Calculated properties

* trigonal MgAl2 (0001) (P-3m1), 7.2 Å film: SevenNet-l3i5 (machine-learned potential) surface energy per unit area 0.9 J/m^2
* tetragonal hafnium titanate (HfTiO4) (I-4m2), (100) facet, 5.8 Å film: SevenNet-l3i5 (machine-learned potential) surface energy per unit area 0.7 J/m^2
* GaAl3O6 (R-3), (11-20) surface, 9.7 Å film: PET-OMAD-S (machine-learned potential) surface energy per unit area 1.7 J/m^2
* monoclinic Sc3In2N5 (100) (C2/m), 4.6 Å film: r2SCAN surface energy per unit area 2.6 J/m^2
* trigonal HgCd2S2Se (11-20) (P3m1), 8.4 Å film: MACE-MPA-0 (machine-learned potential) surface energy per unit area 0.2 J/m^2
* AuCu3-type lanthanum tristannide (111), 8.2 Å film: PBEsol surface energy per unit area 0.6 J/m^2
* LiAg3Br4 (C2/m), (010) surface, 8.2 Å film: PET-MAD-S 1.6 (machine-learned potential) surface energy per unit area 0.2 J/m^2
* tetragonal RuNiCu (110) (I4mm), 3.7 Å film: MACE-MPA-0 (machine-learned potential) surface energy per unit area 2.0 J/m^2
* TiRuSi (Pnma), (001) surface, 10.9 Å film: PBE surface energy per unit area 2.4 J/m^2
* quartz-type germanium(IV) oxide (0001), 9.5 Å film: PBE+D3(BJ) (remark: doubtful: it includes the strain energy of another functional's geometry) surface energy per unit area 0.9 J/m^2
* trigonal Zn2SeTe (11-20) (P3m1), 6.2 Å film: PBEsol surface energy per unit area 0.3 J/m^2
* cubic LiPdAgIn (110) (F-43m), 9.0 Å film: MACE-MPA-0 (machine-learned potential) surface energy per unit area 0.8 J/m^2
* Pt2Mo-type VNi2 (Immm), (110) surface, 10.2 Å film: PET-OMat-S (machine-learned potential) surface energy per unit area 2.3 J/m^2
* NiFe (C2/m), (100) surface, 4.1 Å film: PET-OMat-S (machine-learned potential) surface energy per unit area 2.0 J/m^2
* cubic sodium monosulfide (Na2S) (Fm-3m), (110) facet, 20.3 Å film: MACE-MPA-0+D3(BJ) (machine-learned potential) surface energy per unit area 0.6 J/m^2
* O3-type sodium thiochromite (11-20), 5.3 Å film: SevenNet-l3i5 (machine-learned potential) surface energy per unit area 0.7 J/m^2
* PdSi (P213), (001) surface, 7.2 Å film: PBEsol surface energy per unit area 0.8 J/m^2
* InBP2 (R3m), (11-20) surface, 3.6 Å film: LDA (remark: doubtful: it includes the strain energy of another functional's geometry) surface energy per unit area 0.3 J/m^2
* MnP-type zirconium monotelluride (100), 14.8 Å film: MACE-MPA-0 (machine-learned potential) surface energy per unit area 1.1 J/m^2
* wolframite nickel tungsten oxide (001), 9.8 Å film: PBEsol (remark: not the ground state) surface energy per unit area 1.3 J/m^2
* tetragonal MoGeSi (110) (I4mm), 9.3 Å film: PET-OMAD-S (machine-learned potential) surface energy per unit area 1.9 J/m^2
* cubic NiCuSi (110) (F-43m), 9.5 Å film: PBEsol surface energy per unit area 1.6 J/m^2
* orthorhombic HfSnO4 (100) (Cmmm), 10.2 Å film: PW91 (remark: doubtful: it includes the strain energy of another functional's geometry) surface energy per unit area 1.0 J/m^2
* hexagonal ThAg2 (10-11) (P6/mmm), 10.3 Å film: r2SCAN surface energy per unit area 1.2 J/m^2
* metallic silver (Ag), (110) facet, 11.7 Å film: RPBE+D3 (remark: doubtful: it includes the strain energy of another functional's geometry) surface energy per unit area 1.4 J/m^2; vs measured: Ag (Fm-3m): mean surface energy 1.14 J/m²
* trigonal Ga2AlP2Sb (11-20) (P3m1), 8.0 Å film: PET-OMat-S (machine-learned potential) surface energy per unit area 0.5 J/m^2
* tetragonal YPt2Si2 (100) (P4/nmm), 6.3 Å film: rev-vdW-DF2 (remark: doubtful: it includes the strain energy of another functional's geometry) surface energy per unit area 1.6 J/m^2
* monoclinic HfZrCN (010) (P2_1/m), 6.5 Å film: SevenNet-0 (machine-learned potential) surface energy per unit area 2.5 J/m^2
* aluminium arsenide (AlAs), (110) facet, 4.1 Å film: r2SCAN surface energy per unit area 0.7 J/m^2
* rhombohedral rubidium hexafluoroarsenate(V) (RbAsF6) (R-3), (11-20) facet, 7.6 Å film: r2SCAN surface energy per unit area 0.1 J/m^2
* tetragonal V2Al5 (100) (P4/mbm), 9.0 Å film: PET-OMat-S (machine-learned potential) surface energy per unit area 1.9 J/m^2
* β-tin elemental silicon (001) (I4_1/amd), 6.6 Å film: LDA (remark: doubtful: it includes the strain energy of another functional's geometry) surface energy per unit area 1.2 J/m^2; vs measured: Si (Fd-3m): surface energy 1.24 J/m²